Computed values

Compound & System & Theory & Remark & Product-state length of the new Cl-Hf bond [Å] \\
\hline
HfF$_{4}$(100) with a single extra HfF$_{4}$ formula unit & ligand transfer F* + TiCl4 → Cl* + TiFCl3, which hands Cl to the added Hf atom (originally bonded to 6 F), 1.52 nm² surface cell & r2SCAN+rVV10 & - & 2.31 \\
amorphous HfO2 with 6.7 F per nm² & ligand transfer F* + AlCl2(CH3) → Cl* + AlFCl(CH3), which hands Cl to a top Hf atom (originally bonded to 5 F and 1 O), 1.19 nm² cell & r2SCAN+rVV10 & one patch of a glass that a learned potential made; the surface is metastable, as it has a lower form & 2.35 \\